Simulation summary

Crystal	Symmetry	Case	Method	Remark	Result
In$_{5}$As$_{2}$Sb$_{3}$	R3m	+1.5% isotropic strain within the (11$\bar{2}$0) plane	PET-OMAD-S (machine-learned potential)	-	energy relative to the unstrained structure 3.801 meV per atom; average in-plane stress (tensile positive) 1.242 GPa
AlCuS$_{2}$	P6$_{3}$/mmc	uniaxially strained by +2.4% along [11$\bar{2}$0], zero transverse strain	MACE-MPA-0+D3(BJ) (machine-learned potential)	-	energy relative to the unstrained structure 3.611 meV per atom; uniaxial stress (tension positive) 2.648 GPa
Sb$_{4}$O$_{2}$S$_{2}$TeSe	Cm	uniaxial strain ε = +2% along [010]	rVV10	-	energy relative to the unstrained structure 2.490 meV per atom; uniaxial stress (tension positive) 1.611 GPa
Cu$_{2}$PtMn	I4/mmm	uniaxially strained by +4.5% along [110], zero transverse strain	PET-OMat-S (machine-learned potential)	-	energy relative to the unstrained structure 18.55 meV per atom; uniaxial stress (tension positive) 9.270 GPa
HgCd$_{3}$S$_{2}$Se$_{2}$	R3m	+2% isotropic strain within the (10$\bar{1}$0) plane	optB88-vdW	-	energy relative to the unstrained structure 4.506 meV per atom; average in-plane stress (tensile positive) 1.254 GPa
Y$_{2}$C$_{3}$N$_{6}$	C2/m	(001)-plane biaxial strain: +2.4%, cell clamped out of plane	r²SCAN	-	energy relative to the unstrained structure 8.838 meV per atom; average in-plane stress (tensile positive) 4.389 GPa
Sr2TeBr2	R-3m	+2.25% uniaxial strain along [0001]	r2SCAN+D3(BJ)	-	energy relative to the unstrained structure 0.848 meV per atom; uniaxial stress (tension positive) 0.317 GPa
wurtsalt ZrZnN$_{2}$	P3m1	(0001)-plane biaxial strain: +3%, cell clamped out of plane	LDA	-	energy relative to the unstrained structure 32.55 meV per atom; average in-plane stress (tensile positive) 13.76 GPa
InK$_{2}$CsCl$_{6}$	R3	(0001)-plane biaxial strain: +2%, cell clamped out of plane	LDA	-	energy relative to the unstrained structure 3.934 meV per atom; average in-plane stress (tensile positive) 0.977 GPa
MgCs$_{2}$H$_{4}$	I4/mmm	-1.2% isotropic strain within the (100) plane	MACE-MPA-0 (machine-learned potential)	-	energy relative to the unstrained structure 0.809 meV per atom; average in-plane stress (tensile positive) -0.568 GPa
CoB	Pnma	+3% biaxial strain in the (010) plane	HSE06	-	energy relative to the unstrained structure 22.14 meV per atom; average in-plane stress (tensile positive) 15.21 GPa
Y$_{2}$Cs$_{2}$S$_{3}$Te	P3m1	-4.5% isotropic strain within the (0001) plane	MACE-MPA-0 (machine-learned potential)	-	energy relative to the unstrained structure 32.23 meV per atom; average in-plane stress (tensile positive) -3.837 GPa
TiSiO$_{4}$	I$\bar{4}$	-1.5% isotropic strain within the (001) plane	MACE-MPA-0 (machine-learned potential)	-	energy relative to the unstrained structure 0.666 meV per atom; average in-plane stress (tensile positive) -0.386 GPa
Ag2ZnSiS4	Pmn21	+2% biaxial strain in the (001) plane	PBEsol+D3	-	energy relative to the unstrained structure 5.671 meV per atom; average in-plane stress (tensile positive) 2.280 GPa
Zn2PBr	I-42d	-1.5% uniaxial strain along [001], other dimensions held	r²SCAN	-	energy relative to the unstrained structure 1.237 meV per atom; uniaxial stress (tension positive) -1.134 GPa
Ga$_{6}$InAs$_{5}$Sb$_{2}$	Imm2	+1% isotropic strain within the (001) plane	PET-OMAD-S (machine-learned potential)	-	energy relative to the unstrained structure 1.232 meV per atom; average in-plane stress (tensile positive) 0.775 GPa
Si$_{7}$C	P$\bar{4}$m2	-2.4% isotropic strain within the (110) plane	LAK	-	energy relative to the unstrained structure 15.08 meV per atom; average in-plane stress (tensile positive) -5.827 GPa
BiLiS$_{2}$	R$\bar{3}$m	(0001)-plane biaxial strain: +1.5%, cell clamped out of plane	PBEsol	-	energy relative to the unstrained structure 3.559 meV per atom; average in-plane stress (tensile positive) 1.820 GPa
Y$_{2}$LuLaO$_{6}$	Pm	uniaxial strain ε = -0.5% along [100]	r2SCAN+rVV10+SOC	-	energy relative to the unstrained structure 0.133 meV per atom; uniaxial stress (tension positive) -0.615 GPa
orthorhombic CsPbBr3	Pnma	+1.2% uniaxial strain along [100]	PBEsol	-	energy relative to the unstrained structure 0.184 meV per atom; uniaxial stress (tension positive) 0.130 GPa
cubic Na3Sb	Fm-3m	+0.5% uniaxial strain along [001]	TPSS	-	energy relative to the unstrained structure 0.024 meV per atom; uniaxial stress (tension positive) 0.053 GPa
Al$_{3}$PSb$_{2}$	I$\bar{4}$m2	(110)-plane biaxial strain: +1%, cell clamped out of plane	PBEsol	-	energy relative to the unstrained structure 2.138 meV per atom; average in-plane stress (tensile positive) 1.333 GPa
rhombohedral Sb	-	(11$\bar{2}$0)-plane biaxial strain: +1%, cell clamped out of plane	r²SCAN	-	energy relative to the unstrained structure 1.564 meV per atom; average in-plane stress (tensile positive) 0.774 GPa
InGaN2	R3m	+1% biaxial strain in the (0001) plane	PBEsol	-	energy relative to the unstrained structure 2.204 meV per atom; average in-plane stress (tensile positive) 3.048 GPa
ZnMg$_{3}$O$_{4}$	P4/nmm	-0.75% isotropic strain within the (001) plane	r²SCAN	-	energy relative to the unstrained structure 1.233 meV per atom; average in-plane stress (tensile positive) -2.596 GPa
ZrHf$_{3}$O$_{8}$	P$\bar{4}$m2	-1.5% isotropic strain within the (100) plane	PET-MAD-S 1.6+D3(BJ) (machine-learned potential)	-	energy relative to the unstrained structure 5.038 meV per atom; average in-plane stress (tensile positive) -5.070 GPa
BaSb$_{2}$O$_{6}$	P4/mmm	(001)-plane biaxial strain: +2%, cell clamped out of plane	PET-OMAD-S (machine-learned potential)	-	energy relative to the unstrained structure 11.55 meV per atom; average in-plane stress (tensile positive) 6.117 GPa
Sc3In2Al2N7	R-3m	+1% biaxial strain in the (0001) plane	r²SCAN	-	energy relative to the unstrained structure 3.434 meV per atom; average in-plane stress (tensile positive) 4.981 GPa
Na2MgHgF6	R3	-1% uniaxial strain along [1-100]	r²SCAN	-	energy relative to the unstrained structure 0.243 meV per atom; uniaxial stress (tension positive) -0.586 GPa
rock-salt InTe	-	+2.4% isotropic strain within the (111) plane	LDA	doubtful	energy relative to the unstrained structure 6.191 meV per atom
In$_{2}$Zn$_{2}$MgSe$_{6}$	P1	-1% isotropic strain within the (100) plane	r²SCAN	-	energy relative to the unstrained structure 1.189 meV per atom; average in-plane stress (tensile positive) -0.722 GPa
GeSiC$_{2}$	P$\bar{4}$m2	+1.2% isotropic strain within the (001) plane	r²SCAN	-	energy relative to the unstrained structure 4.016 meV per atom; average in-plane stress (tensile positive) 4.855 GPa